Computed values

Within r2SCAN meta-GGA, Nb4Ni2N (Fd-3m) is found to have a resistivity rise at 300 K of 0.38 % per K, a resistivity at 77 K of 13 μΩ cm, a resistivity of 8nm wire along best of three axes at 300 K of 130 μΩ cm, a current weighted mean free path at 300 K of 3.0 nm, a Drude lifetime at 300 K of 12 fs and an electronic thermal conductivity by Wiedemann Franz at 300 K of 7.7 W/(m K).
tetragonal HfGeTe (No. 129) was studied in r2SCAN meta-GGA, where its resistivity rise at 300 K equals 0.37 % per K, its resistivity at 77 K equals 2.4 μΩ cm, its resistivity of 8nm wire along best of three axes at 300 K equals 34 μΩ cm, its current weighted mean free path at 300 K equals 18 nm, its Drude lifetime at 300 K equals 22 fs and its electronic thermal conductivity by Wiedemann Franz at 300 K equals 45 W/(m K).
tetragonal ScZrBi (No. 129) was studied in PBEsol with spin–orbit coupling, where its resistivity rise at 300 K equals 0.35 % per K, its resistivity at 77 K equals 9.0 μΩ cm, its resistivity of 8nm wire along best of three axes at 300 K equals 52 μΩ cm, its current weighted mean free path at 300 K equals 3.3 nm, its Drude lifetime at 300 K equals 8.6 fs and its electronic thermal conductivity by Wiedemann Franz at 300 K equals 14 W/(m K).
Heusler Rh2CuSn (Fm-3m) was studied in PBEsol with spin–orbit coupling, where its resistivity rise at 300 K equals 0.36 % per K, its resistivity at 77 K equals 0.88 μΩ cm, its resistivity of 8nm wire along best of three axes at 300 K equals 27 μΩ cm, its current weighted mean free path at 300 K equals 32 nm, its Drude lifetime at 300 K equals 39 fs and its electronic thermal conductivity by Wiedemann Franz at 300 K equals 140 W/(m K).
Within r2SCAN meta-GGA, orthorhombic Ti3SiO (No. 63) is found to have a resistivity rise at 300 K of 0.43 % per K, a resistivity at 77 K of 2.3 μΩ cm, a resistivity of 8nm wire along best of three axes at 300 K of 36 μΩ cm, a current weighted mean free path at 300 K of 7.1 nm, a Drude lifetime at 300 K of 17 fs and an electronic thermal conductivity by Wiedemann Franz at 300 K of 24 W/(m K).
Within r2SCAN meta-GGA, cubic SrPdSi (No. 198) is found to have a resistivity rise at 300 K of 0.37 % per K, a resistivity at 77 K of 4.5 μΩ cm, a resistivity of 8nm wire along best of three axes at 300 K of 68 μΩ cm, a current weighted mean free path at 300 K of 15 nm, a Drude lifetime at 300 K of 26 fs and an electronic thermal conductivity by Wiedemann Franz at 300 K of 25 W/(m K).
SrPt5 (P6/mmm) was studied in PBEsol with spin–orbit coupling, where its resistivity rise at 300 K equals 0.35 % per K, its resistivity at 77 K equals 4.7 μΩ cm, its resistivity of 8nm wire along best of three axes at 300 K equals 26 μΩ cm, its current weighted mean free path at 300 K equals 7.1 nm, its Drude lifetime at 300 K equals 13 fs and its electronic thermal conductivity by Wiedemann Franz at 300 K equals 32 W/(m K).
tetragonal BaNb4O6 (No. 123) was studied in r2SCAN meta-GGA, where its resistivity rise at 300 K equals 0.43 % per K, its resistivity at 77 K equals 2.1 μΩ cm, its resistivity of 8nm wire along best of three axes at 300 K equals 47 μΩ cm, its current weighted mean free path at 300 K equals 10 nm, its Drude lifetime at 300 K equals 18 fs and its electronic thermal conductivity by Wiedemann Franz at 300 K equals 29 W/(m K).